Simulation summary

BaAl2O4 (space group P212121), (001) surface, ending in Ba2O2 over Al2O3, from the bulk band edges / r2SCAN / ionization potential: 5.1 eV
Cs2Al2O9P2(1-10) slab (space group P-1), O-terminated, with Cs and P beneath / r2SCAN / theoretical gap at face: 5.27 eV
Sr3RhTi2O9 (space group P-3m1), (0001) surface, ending in half a plane of Rh over SrO3 / r2SCAN / work function: 4.5 eV
RhSbO4(110) slab (space group I41md), terminated by 2 O, with RhSb beneath / r2SCAN / theoretical gap at face: 0.74 eV
xenotime terbium orthophosphate, Y_{Tb} defect, growth conditions giving the lowest defect formation energy / r²SCAN with HSE06 band edges (remark: further charges may be stable) / formation energy with Fermi level in mid gap: -0.05 eV
Al2Co3Mn(10-11) slab (space group P-3m1), terminated by a half layer of Co, with Mn2Al beneath / r2SCAN / work function: 4.2 eV
Ta0.5Mo0.5B (space group Cmcm), random mixed crystal / r2SCAN / mixing energy: 1.9 meV/atom / interaction parameter: 0.015 eV per shared site / density: 11.52 g/cm³ / volume above Vegard's law: 0.0 %
ordered CdSe0.25S0.75 (space group Pmn21), S_{Cd} defect, Wyckoff position 2a (0, 0.82, 0.48) / r²SCAN+rVV10 with HSE06 band edges / zero phonon line (electron capture at charge +1): 1.50 eV / relaxation energy (electron capture at charge +1): 0.57 eV / mean phonon energy (electron capture at charge +1): 26 meV / lower bound on the Huang Rhys factor (electron capture at charge +1): 22.1 / classical barrier to nonradiative capture (electron capture at charge +1): 0.38 eV / emission peak if radiative (electron capture at charge +1): 0.93 eV
ordered Cd0.2Zn0.8Se (space group I-4m2), Dy_{Cd} defect / HSE06 (remark: 4f levels left out) / transition level above valence band (+1/0): 2.09 eV / transition level below conduction band (+1/0): 0.02 eV
CdCu2SiS4 (space group Pmn21), Ni_{Cu} defect / r²SCAN with HSE06 band edges / zero phonon line (electron capture at charge +1): 1.51 eV / relaxation energy (electron capture at charge +1): 0.16 eV / mean phonon energy (electron capture at charge +1): 40 meV / lower bound on the Huang Rhys factor (electron capture at charge +1): 4.0 / classical barrier to nonradiative capture (electron capture at charge +1): 2.82 eV / emission peak if radiative (electron capture at charge +1): 1.35 eV
TiNbSbO6 (space group P-1), (010) surface, ending in O over O and O / r2SCAN / tensile surface stress averaged over directions: 0.0 N/m
zinc-blende indium(III) phosphide (space group F-43m), Cd_{In}–Cd_{In} pair / HSE06 (remark: the host may rearrange around Cd_In–Cd_In(+1)) / binding energy (positive if they attract) (Fermi level at the valence band's top): 0.12 eV
Sb2.571Bi1.429GeTe7 (space group P-3m1), random mixed crystal / HSE06 / gaps to the conduction edge at other points (L): 0.86 eV / gaps to the conduction edge at other points (near k = (0.34, 0, 0.32)): 0.92 eV / gaps to the conduction edge at other points (near k = (0, 0.15, 0.13)): 1.01 eV
c-boron monoarsenide, V_{As}–C_{As} pair / HSE06 (remark: C_As–v_As(0) can rearrange into a lower defect; at or just beyond a band edge in HSE06) / transition level above valence band (+1/0): -0.06 eV / transition level below conduction band (+1/0): 1.88 eV
Cu3Mn (space group Pm-3m), V_{Mn}⁰ defect, Mn-rich conditions / r2SCAN / formation energy: 1.4 eV
hexagonal potassium hexafluoromanganate(11-20) slab, terminated by 2 F, with K2MnF2 beneath, from the bulk band edges / HSE06 / electron affinity: 4.5 eV
Pt0.238Au0.762Al2 (space group Fm-3m), random mixed crystal / r2SCAN / mixing energy: -7.0 meV/atom / interaction parameter: -0.115 eV per shared site / density: 7.75 g/cm³ / volume above Vegard's law: 0.2 %
Al2CaSiO6 (space group Cc), V_{Al}⁰ defect, Wyckoff 4a, (x, y, z) = (0.01, 0.41, 0.52), Al-rich chemical potentials / r2SCAN / formation energy: 12.8 eV
GaCoY(101) slab (space group Pnma), Y-terminated, with YGa beneath / r2SCAN / outer atoms move out from slab middle (Y): -0.10 Å
Al4Co5Ge(101) slab (space group P4/mmm), CoAl-terminated, with CoAl and CoGe beneath / r2SCAN / outer atoms move out from slab middle (Al): -0.11 Å / outer atoms move out from slab middle (Co): -0.13 Å
gamma-BiB3O6 (space group P21/c), Pb on Bi's site, in the growth that favours it most / r²SCAN with HSE06 band edges / formation energy with Fermi level at valence band top (charge +1): 0.84 eV / formation energy with Fermi level at valence band top (charge 0): 1.58 eV / formation energy with Fermi level at valence band top (charge -1): 2.71 eV
CsCl-type WTa, isolated P solute atom / r2SCAN (remark: it replaces W; with a chemical potential of -0.18 eV for the replaced atom) / heat of solution from its element: -0.52 eV
BaZnGaF7 (space group P21/c), interstitial H / HSE06 / transition level above valence band (+1/-1): 5.65 eV / transition level below conduction band (+1/-1): 1.76 eV
C6H6O4(10-2) slab (space group P21/m), terminated by a half layer of H, with H (out of CH), C (out of C2O), O (out of H2O), O (out of C2H2O), C2H2 (out of C2H2O), 2 H (out of H2O), CO (out of C2O), C (out of CH), CO, a half layer of H and CO beneath, from the bulk band edges / r²SCAN+rVV10 / electron affinity: 2.7 eV
scandium oxide chloride (space group Pmmn), S_{Cl} defect / r²SCAN+rVV10 with HSE06 band edges / zero phonon line (electron capture at charge 0): 3.29 eV / relaxation energy (electron capture at charge 0): 0.92 eV / mean phonon energy (electron capture at charge 0): 47 meV / lower bound on the Huang Rhys factor (electron capture at charge 0): 19.4 / classical barrier to nonradiative capture (electron capture at charge 0): 1.53 eV / emission peak if radiative (electron capture at charge 0): 2.37 eV
Rh2ZnSe4 (space group Fd-3m), self-trapped hole polaron / r2SCAN (remark: no self-trapped carrier was found) / trapping energy: 0.00 eV
cubic Y2O3 (space group Ia-3), Ca on Y's site next to Ca on Y's site / HSE06 / metastable transition level above valence band (0/-1): 1.15 eV / metastable transition level below conduction band (0/-1): 4.50 eV / metastable transition level above valence band (-1/-2): 1.10 eV / metastable transition level below conduction band (-1/-2): 4.56 eV
Mn3B4 (space group Immm), (011) surface, ending in Mn over Mn and B and, on the other side, ending in Mn over B / r2SCAN / mean surface energy: 2.84 J/m² / mean tensile surface stress averaged over directions: 0.2 N/m
BaLiAs (space group P-6m2), Ge_{As} defect / r²SCAN+rVV10 with HSE06 band edges / transition level above valence band (+1/0): 0.21 eV / transition level below conduction band (+1/0): 1.02 eV / transition level above valence band (0/-1): 0.65 eV / transition level below conduction band (0/-1): 0.57 eV
NbMnF6(100) slab (space group Fm-3m), F-terminated, with MnNbF4 beneath / r²SCAN+U / outer atoms move out from slab middle (F): 0.04 Å
LaCuHf2N4 (space group Cmcm), Hf vacancy, in equilibrium with the phases into which the crystal would decompose / r²SCAN with HSE06 band edges / formation energy with Fermi level in mid gap: 3.62 eV
Al2Pd(110) slab (space group Fm-3m), terminated by a half layer of Al2Pd, with Al2Pd beneath / r2SCAN / work function: 4.4 eV